DFT results

Within MACE-MPA-0 (machine-learned potential), Ti3Ir [Immm] is found to have a frequency of the lowest Γ-point optical mode (negative values denote imaginary frequencies) of 129.6 cm⁻¹.